Ba8PtAu4 [R-3m] was studied in DFT (r2SCAN), where its volume equals 44.4 Å³ per atom.